Simulation summary

* AlWO2Cl4 in No. 12: harmonic phonons (r²SCAN+U+rVV10, with PBEsol+U's Born charges) lowest optical phonon at Γ (negative if imaginary) by r2SCAN+U 108 cm⁻¹, highest phonon at Γ without the LO shift by r2SCAN+U 953 cm⁻¹, lowest phonon among the waves that double the cell (negative if imaginary) by r2SCAN+U 32 cm⁻¹, most imaginary phonon (negative, or 0 if there is none) by r2SCAN+U 0 cm⁻¹, top of the phonon spectrum by r2SCAN+U 1033 cm⁻¹, mean phonon frequency by r2SCAN+U 293 cm⁻¹